Calculations on Au on Si's site next to Se on Si's site in diamond cubic Si (Fd-3m) (charge +1, spin 1, about C3v symmetry, nucleus: Au with 3 Si at 2.40 Å and 1 Se at 2.74 Å, part of the defect and with the most spin) with PBEsol on HSE06 geometries (remark: transition-metal guests' couplings missed their lab check; the ground state is unsure; the orbital term is left out, and may be large) yield an isotropic part of the ¹⁹⁷Au hyperfine tensor of -20.0 MHz and a b(¹⁹⁷Au) (A_∥ = A_iso + 2b) of -9.09 MHz. With PBEsol on HSE06 geometries, we obtain for a gold substitutional on gallium in β-Ga2O3 (charge +1, spin 1/2, on the Ga site with 6 O at a mean 2.00 Å, about C1 symmetry, nucleus: Au with 6 O at 1.99 to 2.25 Å, part of the defect and with the most spin) (remark: transition-metal guests' couplings missed their lab check; the orbital term is left out, and may be large) an isotropic part of the ¹⁹⁷Au hyperfine tensor of -31.0 MHz and a b(¹⁹⁷Au) (A_∥ = A_iso + 2b) of 17.3 MHz.